ordered ZnS₀.₈Se₀.₂ [Cm], Au incorporated on the Zn sublattice (site 4 of 5), 1 in 15 by PBE (remark: doubtful: it includes the strain energy of another functional's geometry) => substitution energy 2.71 eV
TiN [P6₃/mmc], Cl incorporated on the N sublattice, 1 in 18 by PBE (remark: doubtful: it includes the strain energy of another functional's geometry) => substitution energy 4.09 eV
L12 TiPd₃, Zr incorporated on the Ti sublattice, 1 in 8 by vdW-DF-cx (remark: doubtful: it includes the strain energy of another functional's geometry) => substitution energy -0.62 eV
ordered InP₀.₂₅As₀.₇₅ [R3m], S incorporated on the As sublattice (site 1 of 3), 1 in 12 by PBEsol (remark: doubtful) => substitution energy -0.17 eV
LiInAsCl [R3m], I substituting for Cl, 1 in 7 by PBEsol => substitution energy 0.70 eV
W₆RhPt [P4/mmm], Zn incorporated on the Pt sublattice, 1 in 4 by PBE (remark: doubtful: it includes the strain energy of another functional's geometry) => substitution energy 1.20 eV
ordered AlP₀.₄As₀.₆ [Cm], Sn incorporated on the As sublattice (site 3 of 3), 1 in 9 by PET-MAD-S 1.6+D3(BJ) (machine-learned potential) => substitution energy 3.00 eV
WMoS₃Te [P3m1], Cl incorporated on the S sublattice (site 2 of 3), 1 in 12 by PET-OMAD-S (machine-learned potential) (remark: doubtful: it includes the strain energy of another functional's geometry) => substitution energy 0.78 eV
Co₃NiSi₈ [P1̄], Al incorporated on the Si sublattice (next to 2 Co and 2 Ni), 1 in 24 by MACE-MPA-0 (machine-learned potential) => substitution energy -0.21 eV
TaMoS₄ [P6̄m2], Nb incorporated on the Mo sublattice, 1 in 4 by vdW-DF-cx => substitution energy -0.65 eV
Ta₂O₅ [Pbam], W incorporated on the Ta sublattice, 1 in 8 by r2SCAN (remark: doubtful) => substitution energy 3.88 eV
HfWCN [P3m1], F substituting for C, 1 in 9 by PET-MAD-S 1.6 (machine-learned potential) => substitution energy -0.14 eV
zinc-blende AlP [F-43m], As substituting for P, 1 in 16 by SevenNet-l3i5 (machine-learned potential) => substitution energy 0.28 eV
ordered Si₀.₅Ge₀.₅ [Pm], Al incorporated on the Si sublattice (site 4 of 4), 1 in 16 by TPSS (remark: doubtful: it includes the strain energy of another functional's geometry) => substitution energy 0.51 eV
Ga₂NP [P3m1], Ge incorporated on the P sublattice, 1 in 9 by LDA (remark: doubtful: it includes the strain energy of another functional's geometry) => substitution energy 1.53 eV
CaHgGeSe₃ [P6̄], Ga incorporated on the Ge sublattice, 1 in 6 by r2SCAN => substitution energy -0.86 eV